Simulation summary

1. CsTlBr₂ (P-3m1, no. 164): PBEsol average volume per atom 40 Å³ per atom